Computed values

CsSrCo4O7 (R3) by r2SCAN+U => maximum local moment m_max 2.74 Bohr magnetons, saturation magnetization 0.06 T, energy by which FM order is favored over the best competing order -95 meV per magnetic atom
KMnCrF6 (F-43m) by r²SCAN => maximum local moment m_max 4.18 Bohr magnetons, saturation magnetization 0.73 T, energy by which FM order is favored over the best competing order 11 meV per magnetic atom
VMoN2 (P63/mmc) by r²SCAN => maximum local moment m_max 1.23 Bohr magnetons, saturation magnetization 0.00 T, absolute value of the spin polarization at EF 0.0 %, energy by which FM order is favored over the best competing order -107 meV per magnetic atom
TiVN2 (Fd-3m) by r²SCAN => maximum local moment m_max 1.40 Bohr magnetons, saturation magnetization 0.00 T, absolute value of the spin polarization at EF 0.0 %, energy by which FM order is favored over the best competing order -174 meV per magnetic atom
SrCrSiO4 (C2/c) by r2SCAN+U => maximum local moment m_max 3.02 Bohr magnetons, saturation magnetization 0.00 T, energy by which FM order is favored over the best competing order -13 meV per magnetic atom
Ni5O8 (C2/m) by r2SCAN+U => maximum local moment m_max 1.62 Bohr magnetons, saturation magnetization 0.00 T, energy by which FM order is favored over the best competing order -14 meV per magnetic atom
LiFe4AlO8 (R3m) by r²SCAN => maximum local moment m_max 3.85 Bohr magnetons, saturation magnetization 0.82 T, energy by which FM order is favored over the best competing order -177 meV per magnetic atom [experiment: Li(Fe0.8Al0.2)5O8 (alloy): saturation moment per atom = 0.0886 μB (absolute saturation, 0 K)]
MnFeCoGe2 (Pmma) by r²SCAN => maximum local moment m_max 3.50 Bohr magnetons, saturation magnetization 1.17 T, absolute value of the spin polarization at EF 33 %, energy by which FM order is favored over the best competing order 7 meV per magnetic atom
BaVCl3 (P21/m) by r2SCAN+U => maximum local moment m_max 2.66 Bohr magnetons, saturation magnetization 0.00 T, energy by which FM order is favored over the best competing order -185 meV per magnetic atom
MnTeO4 (I-4) by r2SCAN+U => maximum local moment m_max 4.06 Bohr magnetons, saturation magnetization 0.00 T, energy by which FM order is favored over the best competing order -6.1 meV per magnetic atom
LaVSb3 (Pbcm) by r²SCAN => maximum local moment m_max 2.09 Bohr magnetons, saturation magnetization 0.00 T, absolute value of the spin polarization at EF 0.0 %, energy by which FM order is favored over the best competing order -68 meV per magnetic atom
FeRh2Zn (Fm-3m) by r²SCAN => maximum local moment m_max 3.38 Bohr magnetons, saturation magnetization 0.97 T, absolute value of the spin polarization at EF 18 %, energy by which FM order is favored over the best competing order 203 meV per magnetic atom
MnNi2Cd (Fm-3m) by r²SCAN => maximum local moment m_max 3.84 Bohr magnetons, saturation magnetization 1.09 T, absolute value of the spin polarization at EF 24 %, energy by which FM order is favored over the best competing order 41 meV per magnetic atom
RbCoO2 (I-42d) by r2SCAN+rVV10 => maximum local moment m_max 2.53 Bohr magnetons, saturation magnetization 0.00 T, energy by which FM order is favored over the best competing order -302.5 meV per magnetic atom
YCo2In (Pmma) by r²SCAN => maximum local moment m_max 1.92 Bohr magnetons, saturation magnetization 0.00 T, absolute value of the spin polarization at EF 0.0 %, energy by which FM order is favored over the best competing order -2 meV per magnetic atom
BaFe2(AsO4)2 (P1) by r2SCAN+U => maximum local moment m_max 3.46 Bohr magnetons, saturation magnetization 0.00 T, energy by which FM order is favored over the best competing order -5 meV per magnetic atom